Q: What does r2SCAN+rVV10 give for a free-standing (001) film of 6 cation layers cut from anatase (I41/amd) TiO2 (2×2 cell, with 6 HF taken up on each face per 57 Å² cell) (remark: not checked against measurements)?
A: The surface formation energy (mean of both faces, relative to the crystal and free HF at 0 K) is -1.20 J/m2 and the reaction energy per HF taken up by the bare film (negative if exothermic) is -1.516 eV.

Task: estimate the r2SCAN on r2SCAN+rVV10 geometries result for a free-standing (100) film of 6 cation layers cut from polar orthorhombic (Pca21) HfO2 (polar axis c, with 4 H2O taken up on each face per 25 Å² cell) (remark: the same calculation in r2SCAN+rVV10 missed its lab check).
Answer: surface formation energy (mean of both faces, relative to the crystal and free H2O at 0 K) -1.00 J/m2 and reaction energy per H2O taken up by the bare film (negative if exothermic) -1.066 eV

Q: What does r2SCAN+rVV10 give for a Pca2_1 ZrO2 (001) slab in vacuum (4 cation layers) (polarization along c, 1 OH⁻ adsorbed on the positive surface and 1 H⁺ on the negative surface per 27 Å² cell) (remark: not checked against measurements)?
A: The surface formation energy (mean of both faces, relative to the crystal and free H2O at 0 K) is 1.40 J/m2, the energy with respect to the bulk monoclinic (P21/c) phase and isolated H2O at 0 K is 617.7 meV per cation and the energy of the parent bulk crystal relative to the bulk monoclinic (P21/c) phase is 34.8 meV per cation.

Task: estimate the one-shot HSE06 on r2SCAN+rVV10 orbitals and geometries result for a Pca2_1 Hf0.5Zr0.5O2 (111) slab in vacuum (4 cation layers) (polar axis along c, alternating Hf and Zr planes, 1 OH⁻ adsorbed on the positive surface and 1 H⁺ on the negative surface per 45 Å² cell) (remark: not checked against measurements).
Answer: surface formation energy (mean of both faces, relative to the crystal and free H2O at 0 K) 0.94 J/m2, energy with respect to the bulk monoclinic (P21/c) phase and isolated H2O at 0 K 400.7 meV per cation, energy of the parent bulk crystal relative to the bulk monoclinic (P21/c) phase 66.1 meV per cation and formation energy per pair of surface charges from the clean film and H2O (negative when energetically favoured) -1.835 eV

Q: What does r2SCAN+rVV10 give for a free-standing (110) film of 16 cation layers cut from rock salt (Fm-3m) MgO (bare) (remark: not checked against measurements)?
A: The surface formation energy (mean of both faces) is 2.70 J/m2, the energy relative to the bulk rock salt (Fm-3m) phase is 261.5 meV per cation and the vacuum-level difference ΔE_vac between the two sides (absolute value) is 0.00 eV.

Q: What does rev-vdW-DF2 give for hafnium monosilicide(110) [Pnma] (outer planes as cut: Hf/Hf/Si/Si at depths of 0.0/0.5/0.9/1.2 Å, axes: 6.9 × 3.8 × 5.2 Å) (remark: not checked against measurements)?
A: The surface formation energy (at mid-range chemical potentials) is 2.51 J/m2, the surface formation energy (Si-poor limit) is 2.36 J/m2 and the surface formation energy (Si-rich limit) is 2.66 J/m2.

Q: What does r2SCAN+rVV10 on rescaled PBEsol geometries give for nickel monoaluminide(501) [Pm-3m] (unreconstructed stepped surface with Al-terminated (100) terraces, edge termination ranked second in stability by PBEsol at midpoint chemical potentials, minimum coordination number 6 (on Al), Al-enriched by 0.5 atoms per period vs. bulk and terraces) (remark: not checked against measurements; may include a rearrangement that the flat terrace's cell can't make)?
A: The surface formation energy (chemical potentials midway between the pure elements' limits) is 2.53 J/m2.

Task: estimate the one-shot HSE06 on r2SCAN+rVV10 orbitals and geometries result for a free-standing (110) film of 3 cation layers cut from rutile (P42/mnm) GeO2 (bare) (remark: not checked against measurements).
Answer: surface formation energy (mean of both faces) 1.15 J/m2 and energy with the rutile-structured bulk (P42/mnm) taken as zero 427.9 meV per cation

Q: What does LDA on r2SCAN+rVV10 geometries give for a free-standing rock-salt (Fm-3m) ZnO(110) slab with 12 cation layers (clean surface) (remark: not checked against measurements)?
A: The surface formation energy (mean of both faces) is 1.83 J/m2, the energy difference ΔE relative to the bulk P63mc wurtzite polymorph is 460.9 meV per cation, the energy of the crystal that it was cut from relative to the bulk wurtzite (P63mc) phase is 216.6 meV per cation and the vacuum-level difference ΔE_vac between the two sides (absolute value) is 0.00 eV.